Calculated properties

crystal & space group & case & functional & remark & electron affinity (EA) [eV] & experiment \\
\hline
AlIn$_4$P$_2$As$_3$(100) surface & C2 & 14.0 Å thick film & SCAN & - & 3.49 & - \\
3R-MoSSe & R3m & sheet, 4 layers & PBE+D3(BJ) & doubtful & 3.58 & - \\
HfSe$_2$ (hafnium diselenide) & - & two-dimensional crystal, -0.8% in-plane biaxial strain & DFT-PBE & - & 4.97 & - \\
Ga3Al2P4As & R3m & (11-20) surface, 7.9 Å film & DFT-PBE & - & 4.16 & - \\
TiO$_2$ (titania) & Pnma & (010) surface, 7.5 Å thick film & DFT-PBE & - & 4.45 & TiO2 (phase not stated): electron affinity = 4.2 eV (approximate, solar cell photoanode) \\
GaInS$_2$ & P3m1 & two-dimensional crystal, 2L & HSE06@PBE & - & 4.39 & - \\
SrCaSi & Pnma & (010) surface, 9.8 Å film & DFT (LDA) & - & 2.78 & - \\
In$_3$Se$_2$S & Cm & two-dimensional crystal, 1 ML & vdW-DF-cx & doubtful & 4.47 & - \\
Rb3Bi & P63/mmc & (0001) surface, 11.6 Å film & DFT-PBE & - & 2.10 & - \\
CdBaPF(100) surface & P4/nmm & 8.7 Å thick film & DFT-PBE & - & 2.55 & - \\
SiGe(010) surface & Imm2 & H-passivated thin film, t = 6.5 Å & SCAN & - & 3.80 & - \\
wurtzite GaSb & P63mc & (10-10) surface, 3.8 Å film & DFT-PBEsol & - & 3.80 & GaSb (cubic, F-43m): electron affinity = 4.06 eV (300 K) \\